First-principles data

RPBE//r2SCAN+rVV10 predicts that the reaction Mg (adatom) + Ga (top layer) → Mg (top layer) + Ga (adatom) (an adatom's exchange into the top layer) on adsorbate-free GaSb(110) (in-plane supercell area 1.58 nm²) (remark: not checked against measurements) has an Ea of 0.60 eV, a reverse activation barrier Ea(rev) of 0.42 eV and an overall reaction barrier, maximum energy rise from any state to a subsequent state of 0.63 eV. r2SCAN+rVV10 gives the etch step (*Si)2(*SiH)SiH + HF(g) + H2O(g) → (*Si)2SiHF + *SiH2 + H2O(g) (HF breaking the Si-Si dimer bond, with H2O as the proton's relay) on Si(100)-(2×1), with one H on each dimer atom (1.18 nm² cell) (remark: this method missed its lab check on barriers) an energy barrier from the adsorbed state of 1.26 eV, a transition-state energy relative to the separated reactants of 0.54 eV and an Ea,rev (from the adsorbed products) of 2.04 eV. HSE06-D3(BJ)//r2SCAN+rVV10 gives the etch step (*NH)3SiF + HF(g) + H2O(g) → (*NH)2SiF2 + *NH2 + H2O(g) (HF breaking the Si-N back bond, with H2O as the proton's relay; NH in place of three of the site's O neighbours) on silanol-terminated alpha-cristobalite SiO₂ (101) surface, 4.9 OH nm⁻², all single silanols (1.63 nm² slab cell) (remark: r2SCAN+rVV10 missed its lab check on barriers; a lower path may exist) an energy barrier from the adsorbed state of 1.33 eV, a transition-state energy relative to the separated reactants of 0.10 eV and a barrier for the reverse step, starting from an intermediate of 1.18 eV. RPBE//r2SCAN+rVV10 gives the reaction GeH4(g) → GeH3* + H* (dissociative adsorption) at the two atoms of one dimer (bare Si and bare Si) on clean Si(001)-2×1, with one Sb atom in the nearest like top site that isn't bonded to the site (2.36 nm² cell) (remark: r2SCAN+rVV10 missed its lab check on barriers) an energy barrier measured from the adsorbed state of 0.35 eV, a transition-state energy relative to the separated reactants of 0.36 eV and a reverse activation barrier Ea(rev) of 2.21 eV. r2SCAN+rVV10 gives the reaction WF6 → WF5* + F* (dissociative adsorption) on bare wurtzite ZnO(10-10) (1.34 nm² cell) (remark: this method missed its lab check on barriers) an energy barrier measured from the adsorbed state of 0.37 eV, a transition-state energy relative to the separated reactants of -1.78 eV and a reverse activation barrier Ea(rev) of 0.16 eV. RPBE//r2SCAN+rVV10 predicts that the reaction MoCl5 → MoCl4* + Cl* (dissociative adsorption) on unpassivated Co(0001) surface (in-plane supercell area 0.84 nm²) (remark: r2SCAN+rVV10 missed its lab check on barriers; a higher saddle may lie on the way; a lower path may exist; its electronic state is in doubt; the saddle covers only a later part of the step; the saddle may be that of another motion) has an activation barrier from the start of the path of -0.12 eV, a transition-state energy relative to the separated reactants of -1.86 eV, a reverse activation barrier Ea(rev) of 0.22 eV and an overall reaction barrier, maximum energy rise from any state to a subsequent state of 0.00 eV. r2SCAN+rVV10 gives the reaction Mo(NMe2)4 → Mo(NMe2)3* + NMe2* (with further changes of bonds; Mo(NMe2)4 = tetrakis(dimethylamido)molybdenum) on native copper oxide modeled as Cu₂O(100) with 5.6 bridging OH nm⁻² (in-plane cell area 1.43 nm²) (remark: this method missed its lab check on barriers; a lower path may exist; its electronic state is in doubt) a reaction barrier from the adsorbed state of 0.70 eV and a transition-state energy relative to the separated reactants of -0.41 eV. ωB97M-V//r2SCAN+rVV10 predicts that the reaction N-H* + SiMe(NMe2)3 → N-SiMe(NMe2)2* + HNMe2 (SiMe(NMe2)3 = tris(dimethylamino)(methyl)silane) on amorphous Si₃N₄ with 4.3×10¹⁴ cm⁻² NH₂ and 4.3×10¹⁴ cm⁻² NH (in-plane cell area 1.16 nm²) (remark: r2SCAN+rVV10 missed its lab check on barriers; its edge-sharing tetrahedra may be unusually reactive; one patch of a glass that a learned potential made; the slab has a lower form) has a reaction barrier from the adsorbed state of 1.58 eV and a transition-state energy relative to the separated reactants of 0.70 eV. ωB97M-V//r2SCAN+rVV10 predicts that the reaction SiH3Cl(g) → SiH3* + Cl* (dissociative adsorption; SiH3 goes to the Ge atom and Cl to the Si atom) at the two atoms of one dimer (bare Si and bare Ge) on H-terminated Si(001)-(2×1) except at the reaction site (in-plane supercell area 2.36 nm²) (remark: r2SCAN+rVV10 missed its lab check on barriers) has an energy barrier measured from the adsorbed state of 0.30 eV, a transition-state energy relative to the separated reactants of -0.26 eV, a reverse activation barrier Ea(rev) of 2.04 eV and an overall reaction barrier, maximum energy rise from any state to a subsequent state of 0.30 eV. HSE06-D3(BJ)//r2SCAN+rVV10 predicts that the etch step CHF3(g) → CHF2 (on 1 Mg and 1 O) + F (on 1 Mg) (CHF3 breaking its C-F bond) on clean MgO(100) (A_cell = 1.41 nm²) (remark: not checked against measurements) has an activation energy Ea with respect to the adsorbed reactant state of 2.78 eV, a transition-state energy relative to the separated reactants of 2.46 eV, a backward barrier of 2.64 eV and an effective barrier (largest energy rise from an earlier to a later state along the pathway) of 2.78 eV. HSE06-D3(BJ)//r2SCAN+rVV10 predicts that the etch step HCl(g) → Cl (on 1 Ti) + H (on 1 O) (HCl splitting its H-Cl bond, starting over Ti and O) on fluorinated anatase TiO2(001), with 4.7 terminal F per nm² (1.28 nm² slab cell) (remark: not checked against measurements) has an energy barrier from the adsorbed state of 0.19 eV, a transition-state energy relative to the separated reactants of 0.01 eV, a barrier height for the reverse reaction of 0.61 eV and an overall activation energy, taken as the largest climb from any state to a later one of 0.19 eV. rev-vdW-DF2//r2SCAN+rVV10 gives the reaction C6H11O* + H2 → C6H12O + H* at a full inhibitor layer of 3-hexyne (bound by hexyne + H* → C6H11*; 3.0 per nm²) on hydroxylated monoclinic ZrO₂(-111) facet bearing 4.5 bridging OH groups per square nanometer (in-plane cell area 1.33 nm²) (remark: r2SCAN+rVV10 missed its lab check on layers' densities and losses; a higher saddle may lie on the way) a reaction barrier from the adsorbed state of 1.25 eV and a transition-state energy relative to the separated reactants of 1.23 eV. r2SCAN+rVV10 predicts that the reaction O-AlMe(OiPr)* + O3 → O-Al(OiPr)(OOOMe)* (oxidant's insertion; following O-H* + AlMe2(OiPr) → O-AlMe(OiPr)* + CH4; the grafted Al is bonded to one O and one OH of the surface) on hydroxylated α-Al2O3(0001), with 15.3 bridging OH per nm² (1.37 nm² cell) (remark: not checked against measurements; a barrierless path may exist; a higher saddle may lie on the way; a lower path may exist; one determinant describes ozone poorly; the saddle covers only a later part of the step; the saddle may be that of another motion) has an activation barrier from the start of the path of 0.12 eV, a transition-state energy relative to the separated reactants of -1.43 eV and a reverse activation barrier Ea(rev) of 2.22 eV. r2SCAN+rVV10 gives the reaction O-H* + Hf(NMe2)4 → O-Hf(NMe2)3* + HNMe2 (with further changes of bonds; Hf(NMe2)4 = tetrakis(dimethylamido)hafnium) on amorphous Si₂N₂O surface terminated with 1.7 NH₂, 3.4 OH and 3.4 NH groups per nm² (in-plane cell area 1.18 nm²) (remark: this method missed its lab check on barriers; crowded by its periodic images; its edge-sharing tetrahedra may be unusually reactive; one patch of a glass that a learned potential made; the adsorbed molecule has a nearly broken bond; the slab has a lower form) a reaction barrier from the adsorbed state of 0.05 eV. RPBE//r2SCAN+rVV10 predicts that the ligand transfer F* + SOCl2 → Cl* + SOFCl, which hands Cl to a top Hf atom (originally bonded to 5 F and 1 O) on amorphous HfO₂ with 6.7 F/nm² (1.19 nm² slab cell) (remark: r2SCAN+rVV10 missed its lab check on barriers; a higher saddle may lie on the way; a lower path may exist; one patch of a glass that a learned potential made; the barrier may be largely the molecule's release from another site; the surface is metastable, as it has a lower form) has an energy barrier from the adsorbed state of 0.80 eV, a transition-state energy relative to the separated reactants of 1.04 eV, an Ea,rev (from the adsorbed products) of 0.31 eV and a highest overall barrier between any state and a later state, with the desorption step counted of 1.04 eV. HSE06-D3(BJ)//r2SCAN+rVV10 with a CCSD(T) cluster correction predicts that the reaction SiH3Cl(g) → SiH2Cl* + H* (dissociative adsorption) at two bonded surface atoms (bare Ge and bare Ge) on otherwise H-saturated Ge(110) (in-plane supercell area 1.36 nm²) (remark: r2SCAN+rVV10 missed its lab check on barriers) has an energy barrier measured from the adsorbed state of 0.73 eV, a transition-state energy relative to the separated reactants of 0.34 eV, a reverse activation barrier Ea(rev) of 2.13 eV and an overall reaction barrier, maximum energy rise from any state to a subsequent state of 0.73 eV. r2SCAN+rVV10 predicts that the reaction Si (adatom) + Al (top layer) → Si (top layer) + Al (adatom) (an adatom's exchange into the top layer) on adsorbate-free AlN(10-10) (in-plane supercell area 1.23 nm²) (remark: not checked against measurements) has an Ea of 1.59 eV and a reverse activation barrier Ea(rev) of 1.54 eV. r2SCAN+rVV10 predicts that the reaction C3H8(g) → CH(CH3)2* + H* (dissociative adsorption; CH(CH3)2 goes to the Ga rest atom and H to the Ga adatom) at an adatom and the nearest rest atom (bare Ga and bare Ga) on GaN (0001) surface, 2×2, Ga adatoms, otherwise adsorbate-free (in-plane supercell area 1.05 nm²) (remark: this method missed its lab check on barriers) has an energy barrier measured from the adsorbed state of 1.45 eV, a transition-state energy relative to the separated reactants of 1.10 eV, a reverse activation barrier Ea(rev) of 1.49 eV and an overall reaction barrier, maximum energy rise from any state to a subsequent state of 1.45 eV. rev-vdW-DF2//r2SCAN+rVV10 predicts that the etch step *OH + *OH → *O + H2O(g) (H2O forming from OH and a neighbouring OH; once the site has reacted with 2 HCl) on pristine NiO(100) surface (1.38 nm² slab cell) (remark: not checked against measurements; no Hubbard U; the initial surface may have a lower form) has an Ea of 0.78 eV and an Ea,rev (from the adsorbed products) of -0.02 eV. HSE06-D3(BJ)//r2SCAN+rVV10 with a ωB97M-V cluster correction gives the reaction Cl* + H* → HCl(g) (recombinative desorption) at two bonded surface atoms (Ge-Cl and Sn-H) on otherwise H-covered Ge(110) (1.36 nm² cell) (remark: r2SCAN+rVV10 missed its lab check on barriers) an Ea of 2.09 eV and an activation energy of the reverse reaction starting from the adsorbed products of 0.59 eV. RPBE//r2SCAN+rVV10 predicts that the reaction Ru(EtCp)2 → C14H17Ru* + H* (by C-H scission, on the surface's metal atoms; Ru(EtCp)2 = bis(ethylcyclopentadienyl)ruthenium) on pristine TiN(100) (in-plane cell area 1.16 nm²) (remark: r2SCAN+rVV10 missed its lab check on barriers; crowded by its periodic images; its electronic state is in doubt) has a reaction barrier from the adsorbed state of 1.83 eV. r2SCAN+rVV10 gives the reaction O-H* + WF6 → O-WF5* + HF on amorphous RuO₂ film on Ru(0001) bearing 3.8 OH/nm² (model of the native oxide on Ru) (in-plane cell area 1.57 nm²) (remark: this method missed its lab check on barriers; a lower path may exist; includes a rearrangement of the surface; one patch of a glass that a learned potential made) a reaction barrier from the adsorbed state of 1.10 eV. r2SCAN+rVV10 gives the reaction EtI → C2H4* + I* + H* (in which further bonds part too; EtI = iodoethane) on clean (0001) facet of Ru (in-plane cell area 1.01 nm²) (remark: this method missed its lab check on barriers; a lower path may exist; a structure isn't fully relaxed; its electronic state is in doubt) a reaction barrier from the adsorbed state of 0.14 eV and a transition-state energy relative to the separated reactants of -1.48 eV. rev-vdW-DF2//r2SCAN+rVV10 predicts that the reaction SiH3(NSi2H6) → SiH2(NSi2H6)* + H* on clean (110) facet of W (in-plane cell area 1.13 nm²) (remark: r2SCAN+rVV10 missed its lab check on barriers) has a reaction barrier from the adsorbed state of 0.00 eV and a transition-state energy relative to the separated reactants of -5.99 eV. rev-vdW-DF2//r2SCAN+rVV10 gives the reaction MoCl5 → MoCl5* (between the inhibitors) at a full inhibitor layer of butanal (bound by butanal → C4H7O* + ½ H2; 5.9 per nm²) on clean (110) facet of Mo (in-plane cell area 1.54 nm²) (remark: not checked against measurements; the adsorbed precursor is ionized, so this holds only at about one per cell; the inhibitors move aside, over an unknown barrier; the top may be a constrained point on the way into the layer) a reaction barrier from the adsorbed state of 1.23 eV. RPBE//r2SCAN+rVV10 gives the reaction H* + H* → H2(g) (recombinative desorption) at two neighbouring top atoms (Ga-H and Ga-H) on H-covered GaN(0001), with one Si atom in the nearest like top site that isn't bonded to the site (75% H coverage of the top-layer atoms, lateral cell area 1.05 nm²) (remark: r2SCAN+rVV10 missed its lab check on barriers) an Ea of 1.84 eV and an activation energy of the reverse reaction starting from the adsorbed products of 0.10 eV. HSE06-D3(BJ)//r2SCAN+rVV10 with a ωB97M-V cluster correction predicts that the reaction H(g) + CH3* → CH2* + H2(g) (abstraction by a radical) at a surface C atom on otherwise H-covered diamond(111) (a neighbouring C bears H, 0.88 nm² cell) (remark: r2SCAN+rVV10 missed its lab check on barriers) has an energy barrier measured from the adsorbed state of 0.51 eV, a transition-state energy relative to the separated reactants of 0.51 eV, an activation energy of the reverse reaction starting from the adsorbed products of 0.71 eV and an energetic span δE, max(Ej − Ei) with state j after state i, desorption included of 0.51 eV. r2SCAN+rVV10 gives the reaction N-H* + MoOF4 → N-MoF4(OH)* on AlN(0001), with NH2 on three in four of the top Al atoms and NH3 on the rest (1.00 nm² cell) (remark: this method missed its lab check on barriers; a lower path may exist; includes a surface proton's move; other bonds change too; the polar slab has an unscreened field) a reaction barrier from the adsorbed state of 0.80 eV. r2SCAN+rVV10 gives the reaction Bi (adatom) + Ge (top layer) → Bi (top layer) + Ge (adatom) (an adatom's exchange into the top layer) on clean Ge(001)-(2×1) (in-plane supercell area 2.56 nm²) (remark: not checked against measurements) an Ea of 0.85 eV and a reverse activation barrier Ea(rev) of 0.85 eV.